Calculated properties

Sc5Si3 (space group P63/mcm), neutral Si vacancy, 32-atom cell, Sc-rich by PET-OMat-S (machine-learned potential) => ΔEf 0.99 eV
InNb₂C MAX phase, neutral point defect Nᵢ, 32-atom cell, μi = μi(pure element) by DFT (PBE) => ΔEf 1.27 eV
rhombohedral AlCo (space group R3̄m), neutral point defect Al_Co, in the cobalt-rich limit, using a cell of 32 atoms by DFT-LDA (remark: doubtful: it includes the strain energy of another functional's geometry) => ΔEf 0.69 eV
monoclinic ordered In₀.₅Ga₀.₅P (space group Cm), neutral point defect Pᵢ, 36-atom cell, μi = μi(pure element) by MACE-MPA-0+D3(BJ) (machine-learned potential) => ΔEf 1.90 eV
trigonal ordered Ga₀.₅Al₀.₅P (space group P3m1), neutral point defect V_P (next to 3 Al and 1 Ga), 36-atom cell, μi = μi(pure element) by MACE-MPA-0 (machine-learned potential) => ΔEf 3.28 eV
tetragonal WGeSi (space group I4mm), neutral point defect Si_Ge, 27-atom cell, μi = μi(pure element) by DFT (PBE) => ΔEf -0.65 eV
fluorite-type CoSi₂ (space group Fm3̄m), neutral point defect Si_Co, in the silicon-rich limit, using a cell of 24 atoms by AM05 (remark: doubtful: it includes the strain energy of another functional's geometry) => ΔEf 0.46 eV
tetragonal Cu₂ThSi₂ (space group I4/mmm), neutral point defect V_Cu, 25-atom cell, μi = μi(pure element) by DFT (r2SCAN) => ΔEf 0.95 eV
Pt2GeSi (space group Pmma), neutral Si vacancy, 32-atom cell, from the pure elements by PET-OMAD-S (machine-learned potential) => ΔEf 1.51 eV
rock salt ZrC (space group Fm3̄m), neutral point defect V_Zr, in the carbon-rich limit, using a cell of 32 atoms by DFT (PBE) => ΔEf 7.10 eV
TaMoS2Se2 (space group P3m1), neutral Ta vacancy, 24-atom cell, from the pure elements by DFT-LDA (remark: doubtful: it includes the strain energy of another functional's geometry) => ΔEf 4.37 eV
diamond-cubic Ge (space group Fd-3m), neutral Ge interstitial, 32-atom cell, from the pure elements by DFT (PBE) => ΔEf 3.33 eV
TaNbO5 (space group Pm), neutral O vacancy (next to 2 Nb and 1 Ta), 28-atom cell, from the pure elements by DFT-LDA => ΔEf 6.04 eV
trigonal ordered In₀.₅Al₀.₅N (space group P3m1), neutral point defect Nᵢ, 36-atom cell, μi = μi(pure element) by MACE-MPA-0+D3(BJ) (machine-learned potential) (remark: doubtful) => ΔEf 2.03 eV
rhombohedral AuMg₅ (space group R32), neutral point defect Au_Mg (next to 3 Au and 9 Mg), in the magnesium-rich limit, using a cell of 24 atoms by PET-OMAD-S (machine-learned potential) => ΔEf 0.18 eV
wurtzite GaN, neutral point defect N_Ga, in the gallium-rich limit, using a cell of 36 atoms by WC (remark: doubtful: it includes the strain energy of another functional's geometry) => ΔEf 8.74 eV